First-principles data

CHN(CH)CHCHN* → CHN(C)CHCHN* + H* on Co/Si-terminated CoSi2(110) by harmonic transition-state theory on r²SCAN+rVV10//rev-vdW-DF2 (remark: the same calculation in rev-vdW-DF2 missed its lab check on barriers) → log10(k_f/s⁻¹) at 200 °C 4.3, log10(k_f/s⁻¹) at 300 °C 5.8, log10(k_f/s⁻¹) at 400 °C 6.9
α-cristobalite SiO2(101) slab bearing 4.9 single silanols (≡Si-OH) per square nanometer of surface, band of the rock of CH3 bonded to Si (the 3rd highest in wavenumber of 3 such; one mode per cell) at the reacting site before the step O-SiMe3* + [AlMe2(OiPr)]2 → O-Al2Me3(OiPr)2* + SiMe4 (earlier: SiMe3(NMe2) binds at O-H and loses NMe2 as HNMe2), in-plane cell area of 1.6 nm² by PBEsol (remark: such values missed their lab check in r2SCAN+rVV10; less sure, as it couples to atoms that were held) → harmonic frequency ω 640 cm^-1
a-InGaO (In:Ga = 1:1), Ga atom (bonded to 4 O at 1.83 to 1.89 Å), sample 5, generated by quenching, no defect introduced by r2SCAN (remark: such values missed their lab check; a learned potential made the glass; the sign means little, as η is near 1) → ⁷¹Ga quadrupole coupling C_Q (eQV_zz/h) -11.9 MHz, EFG asymmetry parameter η 0.97
the aqueous cleavage of the Mo-O bond of MoO2(OH)-OMoO2OH (a cluster model of MoO3) by water, 3 further explicit waters, in pure water, hydrolysis by LC-ωPBE-D3(BJ)/SMD//B3LYP-D4 (remark: this method missed its lab check; the change with temperature is unreliable; the metal has fewer neighbors than in many solids, so may react far more easily than its film; the metal may hold too few waters; ωB97M-V's barriers on metals are below measured ones; forms with a further bridge, which can be much lower, were left out) → per-bond log10 TST rate (rate in s⁻¹) in water alone at T = 80 °C 8.1, per-bond log10 TST rate (rate in s⁻¹) in water alone at T = 160 °C 7.1
O vacancy with added OH near the interface of SiO2 on Si(001) (model 2), 0.8 Å deep in Si, measured from interface 1 by HSE06 (remark: one site in one model) → spin-only total magnetic moment of the supercell, charge state +1 0.00 μ_B
gas-phase protolysis NbH3Cp2 + HCOOH → NbH3(HCOO)Cp + CpH by transition-state theory with Eckart tunneling on r²SCAN-D4//ωB97X-D3(BJ) (remark: the same calculation in ωB97M-V missed its lab check on rates; part of the path wasn't followed, so the barrier may be higher) → log10 of the high-pressure-limit rate constant (cm³ molecule⁻¹ s⁻¹) at 100 °C -32.4, log10 of the high-pressure-limit rate constant (cm³ molecule⁻¹ s⁻¹) at 200 °C -28.5, log10 of the high-pressure-limit rate constant (cm³ molecule⁻¹ s⁻¹) at 300 °C -25.9, log10 of the high-pressure-limit rate constant (cm³ molecule⁻¹ s⁻¹) at 400 °C -24.1
clean Rh(111) surface, surface Rh atom (bonded to H and 9 Rh, and to Al of the adsorbate; 0.1 Å above the adsorbate-free surface's top heavy atom; one of 3 alike) beside intact adsorbed AlH3(NMe3), at a coverage of 1.01/nm² by RPBE ΔSCF on r²SCAN+rVV10 geometries (remark: its lab check passed, but had no case like this; partly dissociated, with a bond stretched by over 18%) → Rh 3d5/2 core-level binding energy (CLBE, Fermi-level reference, aligned to one measured peak) 307.25 eV, Rh 3d5/2 binding energy shift relative to the substrate peak 0.03 eV
hydroxylated m-HfO2(-111) with 2.3 terminal and 2.3 bridging OH groups per nm², reaction O-H* + O-Zr(NMe2)3* → (O)2Zr(NMe2)2* + HNMe2 (later ligand exchange; following O-H* + Zr(NMe2)4 → O-Zr(NMe2)3* + HNMe2; the grafted Zr is bonded to two O of the surface), A = 1.31 nm² per surface cell by rev-vdW-DF2//r²SCAN+rVV10 (remark: not checked against measurements; other bonds change too) → ΔE to the non-interacting products (reaction energy) 1.73 eV, surface reaction energy excluding product desorption 0.36 eV, desorption energy of the volatile product 1.37 eV
amorphous Ga-Zn oxide (Ga:Zn = 5:1), O atom (bonded to 2 Ga and 1 Zn at 1.82 to 1.98 Å), defect-free, quenched sample 8 by HSE06 on r²SCAN geometries (remark: such values missed their lab check; a learned potential made the glass) → ¹⁷O quadrupolar coupling constant C_Q 4.90 MHz
second transition state in the aqueous oxidation of the Si-Si bond of SiF3-Si(OH)3 (a cluster model of silicon) by peracetic acid, 3 further explicit waters, etchant at 1 mol/L, multistep oxidation; at this point: Si-O forms, Si-Si breaks, O-O breaks and H transfer by B3LYP-D4/C-PCM → Si–Si(leaving group) distance 2.453 Å, modulus of the imaginary frequency ω_i 434 cm^-1
O-atom transfer Mo(CH2CHCHCH2)2(g) + N2O(g) → MoO(CH2CHCHCH2)2(g) + N2(g) by ωB97X-D3(BJ) → Hirshfeld stockholder charge of the first reactant's molybdenum atom 0.45 e, reacting N-O bond distance in reactant 2 1.18 Å, MBO of the reacting N–O bond in reactant 2 1.74, Hirshfeld charge of the reacting N atom in the second reactant 0.22 e
rutile germanium dioxide (P4_2/mnm, #136), complex formed by an As substitutional on Ge and an interstitial H atom, charge 0, C1 symmetry, local vibrational mode: the 2nd highest of 2, a bend or wag of H across its bond to O by PBEsol at r²SCAN's lattice → harmonic frequency ω 1271 cm^-1
bilayer of a-Al2O3 on top of a-In3GaZn2O8, O atom (bonded to 2 Ga at 1.81 to 1.91 Å and 1 Zn at 1.94 Å; 2.7 Å from the defect's centre; 2.3 Å into the amorphous In3GaZn2O8 from the interface) at an O vacancy with added NH (charge +3; spin moment 1 μB; 1.0 Å into the amorphous In3GaZn2O8 from the interface) in a stack by PBEsol ΔSCF on HSE06 geometries (remark: atoms' shifts narrowly missed their lab check; one small model of the interface; includes a wider rearrangement of the stack; atoms move off their sites) → O 1s ΔBE, initial-state part (with defect minus without, same atom) 0.45 eV, final-state contribution to the O 1s core-level shift relative to the same atom without the defect -0.07 eV
amorphous phase of HfAl2O5, reaction Hf-O + H2 → Hf-H + H-O of one molecule with one Hf-O bond, lowest identified by screening such bonds by PBE0-D3(BJ) on r²SCAN+rVV10 geometries (remark: barely checked against measurements; a learned potential made the glass; probably about 0.2 eV too low, to judge by coupled cluster on molecules; the search is unsure in glasses with a metal; the attacked bond doesn't fully break) → E(TS) − E(free molecule) − E(empty glass) 1.19 eV
bare Al(111) surface, ordered monolayer of the carboxylic acid C9H18O2 (R-COOH → RCOO* + ½ H2, R = octyl), grafting density 4.84 molecules/nm², 1 per simulation cell by r²SCAN+rVV10 on rev-vdW-DF2 geometries (remark: not checked against measurements; a thicker slab binds a little more weakly) → monolayer formation energy per molecule from the uncoated substrate and the vapor (negative values favorable) -2.35 eV
a-GaZnO (Ga:Zn = 1:1), Zn atom (bonded to 4 O; 3.79 Å from the defect) at interstitial H (charge +1; as a hydroxyl; nearest metals Zn at 2.2 Å, Ga at 2.3 Å, Zn at 2.4 Å, Zn at 2.6 Å and Ga at 2.6 Å) by r2SCAN (remark: such values missed their lab check; a learned potential made the glass) → ⁶⁷Zn quadrupole coupling constant (C_Q) 13.4 MHz, EFG asymmetry parameter η 0.46